{"compound": "InGaZnO4 in a low-density amorphous state at 5.53 g/cm³", "system": "O atom (neighbours In at 2.05 Å (which has 5 O), In at 2.08 Å (5 O), In at 2.13 Å (6 O); 2.53 Å from the defect) at an O vacancy with one H 2.7 Å away (charge -1; as H on metal; the missing O was bonded to 1 Ga and 2 Zn; the metals nearest to the vacant site are Ga at 1.4 Å, Zn at 1.8 Å, Ga at 2.9 Å, Zn at 3.4 Å and Ga at 3.7 Å)", "method": "HSE06 ΔSCF on r²SCAN geometries", "remark": "not checked against measurements; a learned potential made the glass; metals trap two of the electrons, and in HSE06 such forms are almost never as stable as charge +1; without the cell's charged background, about 0.2 eV higher per unit of positive charge", "O 1s chemical shift in binding energy, referenced to the average of all O sites in the defect-free film [eV]": -0.49}
{"compound": "α-cristobalite SiO2(101) with 4.9 single silanols per nm²", "system": "O atom (in C9H17N2O3Zr; bonded to H and O; donating an H bond to O) of the adsorbed product of the step O-Zr(C5H5)(NMe2)2* + O3 → O-Zr(C5H5)(NMe2)(NMeCH2-OOOH)* (earlier: ZrCp(NMe2)3 binds at O-H and loses NMe2 as HNMe2), coverage 0.61 per nm²", "method": "HSE06 ΔSCF on r²SCAN+rVV10 geometries", "remark": "not checked against measurements; the product may have lower forms; less sure, as electrons probably drifted into a level that the hole pulls down", "O 1s core-electron binding energy shift (ΔCEBE) relative to O bound to O in an isolated O3 molecule [eV]": -2.55}